## gallium and scandium co-doped monoclinic ZrO2 (P21/c) on 3.12% and 3.12% of cation sites respectively, with 1.56% of O sites vacant for charge compensation, fully relaxed Zr30GaScO63 supercell, one special quasi-random structure
r2SCAN+rVV10 results
remark: not checked against measurements
bulk modulus (Voigt–Reuss–Hill average): 179 GPa
Hill-averaged shear modulus: 91 GPa

## β-Si3N4 (space group No. 176), nearest-neighbor C_N–P_Si pair, charge -1, spin 1/2, on the N site with 3 Si at a mean 1.74 Å, about Cs symmetry, nucleus: N with 1 P at 1.73 Å and 2 Si at 1.73 to 1.75 Å, 1.73 Å from the atom with the most spin
hybrid DFT (HSE06) results
remark: this charge is never the stable one
isotropic hyperfine parameter A_iso of ¹⁴N: 10.3 MHz
b(¹⁴N) in A∥ = a + 2b: 0.71 MHz
quadrupolar coupling constant CQ for nitrogen-14: -2.84 MHz
nuclear quadrupole coupling asymmetry η: 0.66
Voronoi spin population of the atom: 0.020 electrons
l = 0 projected spin population in the atom's PAW sphere: 0.003 electrons

## monoclinic HfO2, Hf_i, total spin moment of 1 μB in the +1 charge state and 0 μB in the 0 charge state, with a metastable structure in the +1 charge state
DFT (r2SCAN) results
mass-weighted atomic displacement between the relaxed +1 and 0 charge states: 2.88 amu^½ Å
ΔR_max between charge states +1 and 0: 0.17 Å

## gas-phase reaction Y(iPr-amd)3 → Y(iPr-amd)2 + iPr-amd, iPr-amd: N,N'-diisopropylacetamidinato
a collision-limit estimate on PBE0-D3(BJ) results
remark: not checked against measurements; the functionals disagree widely
common logarithm of an upper bound on the high-pressure-limit rate constant in s⁻¹ at 200 °C: -31.0
common logarithm of an upper bound on the high-pressure-limit rate constant in s⁻¹ at 300 °C: -21.8
common logarithm of an upper bound on the high-pressure-limit rate constant in s⁻¹ at 400 °C: -15.3

## SiO2/Si0.75Ge0.25(001) strained to Si, O atom (bonded to 2 Si at 1.62 to 1.64 Å with an angle of 133°; 3.4 Å from the defect's centre; 3.0 Å into the amorphous SiO2 from the interface) at an O vacancy (charge 0; 0.7 Å into the amorphous SiO2 from the interface) in a stack
PBEsol ΔSCF on HSE06 geometries results
remark: atoms' shifts narrowly missed their lab check; one small model of the interface; the alloy is an ordered stand-in
XPS binding-energy shift of O 1s from the same atom's defect-free value: 0.00 eV
initial-state term of ΔEB(O 1s) relative to the same atom in the defect-free model: 0.06 eV
final-state (screening) contribution to the O 1s binding energy shift relative to the same atom in the defect-free structure: -0.06 eV

## bare Cu(111), reaction Ru(EtCp)(NC4H4) → Ru(NC4H4)* + EtCp* (Ru(EtCp)(NC4H4) = (ethylcyclopentadienyl)(pyrrolyl)ruthenium), 0.88 nm² cell, gas at 10 Pa
transition-state theory on optB88-vdW//r2SCAN+rVV10 results
remark: r2SCAN+rVV10 missed its lab check on sticking probabilities; a lower, reacted state exists; crowded by its periodic images; the saddle may be that of another motion; with estimated vibrations
log10 k_fwd (k_fwd in s⁻¹, adsorbed reactant) at 250 °C: -10.5

## non-crystalline InGaZnO4 formed by cooling at 270 kelvin per picosecond, O atom (of a hydroxyl; neighbours Ga at 1.90 Å (which has 4 O), In at 2.30 Å (6 O); H at 0.971 Å; 0.97 Å from the defect) at interstitial H (charge -1; as a hydroxyl; nearest metals Ga at 2.4 Å, In at 2.6 Å, In at 2.6 Å, Zn at 3.0 Å and Ga at 3.2 Å)
DFT (r2SCAN) results
remark: not checked against measurements; a learned potential made the glass; it may ionize in a larger cell; metals trap two of the electrons, and in HSE06 such forms are almost never as stable as charge +1; includes a lasting rearrangement of the glass; without the cell's charged background, about 0.2 eV higher per unit of positive charge; with the core hole its sign may differ
O 1s BE shift (initial state only) vs. mean O BE of the defect-free film: 1.06 eV
initial-state ΔBE(O 1s) vs. the same atom without the defect: 1.30 eV

## O-vacancy defect near the interface of an amorphous Al2O3 film on amorphous SiO2, interface 1, depth 4.7 Å into a-SiO2, 2 silicon neighbors
TASK results
remark: one site in one model; shallow levels aren't counted
most stable defect charge state with the Fermi energy at the amorphous Al2O3 valence-band edge: 2 e
most stable charge state when EF lies at the CBM of a-Al2O3: 0.00 e

## wurtzite AlN (space group P63mc), Ti on Al's site, in its lowest form at each charge
DD-r2SCAN results
remark: not checked against measurements
defect relaxation volume in charge state +1 at EF = E_VBM: 2.8 Å^3
relaxation volume at charge +1, Fermi level at the bottom of the conduction band: 9.8 Å^3
biaxial strain coefficient of the formation energy ((001) plane, tensile strain positive) in charge state +1, Fermi energy at the valence-band maximum: 13 meV/%
slope of defect formation energy vs. tensile strain, uniaxial stress along [100], charge +1, Fermi level at the valence band edge: 5 meV/%

## gas-phase dissociative electron attachment e⁻ + MoCp(allyl)(CO) → Mo(allyl)(CO) + Cp⁻
PBE0-D3(BJ)//ωB97X-D3(BJ) results
remark: not checked against measurements; a ground state's spin is unsure
reaction threshold energy from thermochemistry at 0 K: 2.69 eV

## α-cristobalite SiO2(101) with 4.9 single silanols per nm², ordered monolayer of the silanetriol C4H12O3Si (O-H* + R-Si(OH)3 → O-Si(OH)2R* + H2O, R = butyl), 2.45 molecules per nm², 1 per cell
BEEF-vdW on rev-vdW-DF2 geometries results
remark: not checked against measurements; the silanes aren't cross-linked
per-molecule reaction energy ΔEr (from the uncoated surface and gaseous reactant, ΔEr < 0 favorable): -0.90 eV

## otherwise clean Si(001)-2×1, reaction SiH3* → SiH2* + H* (decomposition of an adsorbed fragment; the group's H moves to a surface Si atom that is three or more bonds from its site, and its Si atom bonds to a surface Ge atom that is bonded to its site) at the two atoms of one dimer (Si-SiH3 and Ge-H), 2.36 nm² cell
HSE06-D3(BJ)//r2SCAN+rVV10 results
remark: r2SCAN+rVV10 missed its lab check on barriers; a bare dimer is flat rather than buckled in some state; a lower path may exist; a spin crossing wasn't calculated; a structure isn't fully relaxed; its electronic state is in doubt
energy barrier: 1.04 eV
energy barrier of the reverse step: 0.96 eV

## 4H-SiC (space group P63mc), C on Si's site next to interstitial H, 4H polytype, charge +1, Cs symmetry, local vibrational mode: the 2nd highest of 6
DFT (r2SCAN) results
remark: may lie within the host's longitudinal optical band
deuterium isotopic shift Δν in the harmonic approximation (D substituted for the defect H): -6.0 cm⁻¹
harmonic H/D frequency ratio with the defect's H replaced by D: 1.006
harmonic isotopic shift Δν relative to ¹²C on ¹³C labeling of the defect's C atom: -15.4 cm⁻¹

## w-ZnO:Ca with Ca at 8.33% of cation sites, (0001) film, +2% biaxial strain, one Zn44Ca4O48 SQS
DFT (LDA) results
remark: not checked against measurements
longitudinal acoustic velocity along c (open circuit): 5.97 km/s

## H-covered GaN(0001)-2×2 with N adatoms, neutral Sc atom on Ga's site, 1.05 nm² cell
r2SCAN+rVV10 results
remark: this method missed its lab check
segregation energy from the fifth atomic layer to the top atomic layer (a covered site) (negative if favourable): 0.73 eV
segregation energy from the fifth atomic layer to the top atomic layer (a site that bears an adatom) (negative if favourable): -0.75 eV
segregation energy, E(atomic layer 3) − E(atomic layer 5): -0.64 eV

## CH3C(C)CH3(ads) → CH3C(C)CH2(ads) + H(ads) on the Ni(111) surface
optB88-vdW//rev-vdW-DF2 results
remark: not checked against measurements
surface reaction energy ΔE, each adsorbate in its own cell: 0.25 eV

## dissociation of CHFCl into CHCl and F in the gas phase
ωB97M-V//ωB97X-D3(BJ) results
remark: not checked against measurements; a ground state's spin is unsure
bond dissociation energy D_0: 4.80 eV

## the gas-phase reaction AsH2(NH2) → AsH + NH3
transition-state theory on ωB97M(2)//PBE0-D3(BJ) results
remark: not checked against measurements; the products need a change of spin
base-10 logarithm of the high-pressure limiting rate constant (in s⁻¹) at 200 °C: -9.1
base-10 logarithm of the high-pressure limiting rate constant (in s⁻¹) at 300 °C: -5.2
base-10 logarithm of the high-pressure limiting rate constant (in s⁻¹) at 400 °C: -2.4

## reaction Rh(acac)3* → Rh(CH3C(O)CHC(CH2)O)(acac)2* + H* on Rh(111) precovered with 5.1 H per nm², 1.57 nm² cell, acac: acetylacetonate
harmonic transition-state theory on rev-vdW-DF2 results
remark: this method missed its lab check on clean surfaces' barriers; may be too fast, as any rise to the separated fragments isn't counted
log10 of the forward rate constant in s⁻¹ at 200 °C: 9.2
log10 of the forward rate constant in s⁻¹ at 300 °C: 9.8
log10 of the forward rate constant in s⁻¹ at 400 °C: 10.2

## NH2⁻ + NH2 channel of DEA to gaseous N2H4, parent molecule: hydrazine
CCSD(T)//ωB97X-D3(BJ) results
remark: not checked against measurements
reaction threshold energy from thermochemistry at 0 K: 1.96 eV

## polar orthorhombic ZrO2 (space group 29) with cation-site Mg at 3.12% and compensating O vacancies on 1.56% of the O sublattice, lattice-matched to the polar phase's (111) plane under +1% biaxial strain, own minimum-energy orientation, cation disorder from a single Zr31MgO63 SQS
HSE06 on r2SCAN+rVV10 geometries results
remark: not checked against measurements
relative energy (polar Pca2_1 film = 0): 0.0 meV per formula unit

## clean TiN(100) surface, C atom (bonded to 3 H and C) of intact adsorbed Pt(MeCp)Me3, coverage 0.86 × 10¹⁴ cm⁻²
r2SCAN+rVV10 results
remark: partly dissociated, with a bond stretched by over 18%
C-H bond distance: 1.10 Å
r(C-C): 1.49 Å
perpendicular height above the outermost heavy atom of the adsorbate-free substrate: 2.6 Å

## neutral Ar atom interacting with a neutral Xe atom in vacuum, ΔE = E_pair − ΣE_atom, lowest electronic state identified
scalar-relativistic CCSD(T) results
remark: the same calculation in r2SCAN missed its lab check on noble gases' repulsion below 80 eV
interatomic potential energy U(r) at r = 2.6 Å: 1.448 eV
interatomic potential energy U(r) at r = 2.8 Å: 0.734 eV
interatomic potential energy U(r) at r = 3 Å: 0.354 eV
interatomic potential energy U(r) at r = 3.25 Å: 0.126 eV
interatomic potential energy U(r) at r = 3.5 Å: 0.033 eV
interatomic potential energy U(r) at r = 3.75 Å: -0.002 eV

## amorphous mixed oxide of indium, gallium and zinc in the atomic proportions 2:1:1, Zn atom (bonded to 4 O at 1.89 to 2.05 Å), pristine, quenched model 6
DFT (r2SCAN) results
remark: such values missed their lab check; a learned potential made the glass
QCC C_Q for Zn-67: 28.3 MHz
asymmetry parameter of the nuclear quadrupole interaction: 0.06

## Ce-doped t-ZrO2 (P42/nmc, 6.25% Ce on cation sites), lattice-matched to the polar phase's (001) plane under -1% biaxial strain, own minimum-energy orientation, cation disorder from a single Zr30Ce2O64 SQS
DFT (r2SCAN) results
remark: the same calculation in r2SCAN+rVV10 missed its lab check
mean static dielectric constant at fixed strain: 49.0
static ε^S33 in the film frame, with the fourfold axis in the film plane: 66.7
ε_min^S (static, smallest principal value): 19.2
intermediate principal clamped static permittivity ε^S: 60.9
largest principal static dielectric constant at fixed strain: 66.7

## the gas-phase reaction Sc(MeCp)3 + NH3 → Sc(MeCp)2(NH2) + MeCpH
ωB97M(2)//PBE0-D3(BJ) results
remark: not checked against measurements; the barrier from the reactants' complex may be much higher
enthalpy of activation, ΔH‡, at T = 298 K for a single step, with separated reactants as the zero of enthalpy: 28.2 kJ mol⁻¹

## zincblende GaN with 20.8% Sc cation substitution, fully relaxed Ga38Sc10N48 supercell, one special quasi-random structure
HSE06 on r2SCAN+rVV10 geometries results
remark: not checked against measurements
energy relative to the wurtzite phase: 48.4 meV per formula unit

## the transition state for diffusion of H into the stepped Mo(321) surface, 1.8 H atoms/nm², between its most stable site on the surface and that up to 2.15 Å deep
rev-vdW-DF2 results
z(H) − z(top atoms of clean surface): -2.16 Å
nearest-neighbor H–Mo distance: 1.79 Å
H Bader charge: -0.46 e

## gas-phase reaction GeEt4 → GeHEt3 + C2H4
ωB97M(2)//PBE0-D3(BJ) results
remark: not checked against measurements
enthalpy of activation at 298 K (one step): 379.0 kJ mol⁻¹

## bond scission in Al(CH3)2Cl* forming Al(CH3)2* + Cl* on Al-terminated θ-CuAl2(001) after preadsorption of 21.9 Cu atoms nm⁻², supercell area of 1.46 nm²
harmonic transition-state theory on optB88-vdW//rev-vdW-DF2 results
remark: the same calculation in rev-vdW-DF2 missed its lab check on clean surfaces' barriers; the surface itself rearranges; the layer rearranges into a lower form than its reference; an adsorbed state may be short-lived; the layer has a lower arrangement that the search missed; the barrier may be too high, as the path starts above the reactants' lowest state; counts from the reactant's rearranged layer; the top may be too high, as its layer is in a higher form than the reactant's; the layer is metastable
log10 of the reverse rate coefficient in s⁻¹ per surface site at 300 °C, for unit coverages of the reacting species: 3.0

## Ta_Ti in the outermost atomic layer of Ti(0001)
r2SCAN+rVV10 on rescaled rev-vdW-DF2 geometries results
remark: the same calculation in rev-vdW-DF2 missed its lab check on pure metals; magnetic, but relaxed without spin; reference state: magnetic, but relaxed without spin
impurity segregation energy, E(this site) − E(same site type 4.5 Å deep): 0.09 eV

## gas-phase ion-pair formation e⁻ + ZnCl(acac) → ZnCl⁻ + acac⁺ (rearranged) + e⁻, acac: acetylacetonato
ωB97M-V//ωB97X-D3(BJ) results
remark: not checked against measurements
reaction threshold energy from thermochemistry at 0 K: 10.26 eV